According to r²SCAN ΔSCF, a Cu atom occupying a Cd lattice site in cadmium telluride (CdTe) (charge -1, atom: Cd with 4 Te at 2.82 to 2.86 Å, 4.5 Å from the defect) (remark: such values missed their lab check, which had only other elements) has a core-level Cd 3d binding-energy shift (relative to the perfect crystal) of -0.32 eV, an initial-state part of the Cd 3d shift (relative to the perfect crystal) of -0.30 eV and a final-state (screening) part of the Cd 3d shift (relative to the perfect crystal) of -0.02 eV.